## HgZn2Si3As6 in Fdd2, (131) surface
r²SCAN results
surface energy: 0.71 J m-2

## AlGa2Ta(111) in P4/mmm
r²SCAN results
surface energy: 0.37 J m-2

## RhPtSbTe3(010) in P2_1
r2SCAN+rVV10 results
surface energy: 0.67 J m-2

## VP2O7(111) in C2/c
r²SCAN results
surface energy: 0.88 J m-2

## Mo6MgO12(12-32) in R-3
r²SCAN results
surface energy: 2.00 J m-2

## Ni4ZrAs2(211) in P4_2/mnm
r²SCAN results
surface energy: 1.52 J m-2

## Al4Pt3Ni(11-20) in R3, without spin polarization
r²SCAN results
surface energy: 1.97 J m-2

## inverse spinel In2MgO4(110) in P4_122
r²SCAN results
surface energy: 1.14 J m-2